Calculated properties

a-InGaZnO4 model prepared by cooling at 270 K/ps, O atom (bonded to 2 Ga and 1 Zn; 2.85 Å from the defect) at interstitial H (charge +1; as a hydroxyl; nearest metals Ga at 2.4 Å, Zn at 2.6 Å, Ga at 2.6 Å, In at 2.7 Å and In at 2.7 Å) / DFT (r2SCAN) (remark: such values missed their lab check; a learned potential made the glass) / ¹⁷O QCC (C_Q) 4.54 MHz / η_Q 0.83
a-SiO2 with an OH site density of 4.1 sites/nm², reaction C5H13O3Si* + H* → C5H14O3Si at a full inhibitor layer of trimethoxy(propyl)silane (bound by Si(nPr)(OMe)3 + H* → SiC5H13O2* + CH4O; 2.8 per nm²), lateral cell area: 1.45 nm² / transition-state theory on HSE06-D3(BJ)//r2SCAN+rVV10 (remark: r2SCAN+rVV10 missed its lab check on layers' densities and losses; a higher saddle may lie on the way; one patch of a glass that a learned potential made; the loss may only thin the layer; the slab has a lower form; with estimated vibrations) / log10(net TOF / s⁻¹) at 150 °C, without competing reactions -30.1 / log10(net TOF / s⁻¹) at 250 °C, without competing reactions -22.0 / log10(net TOF / s⁻¹) at 350 °C, without competing reactions -16.4 / log10(net TOF / s⁻¹) at 450 °C, without competing reactions -12.4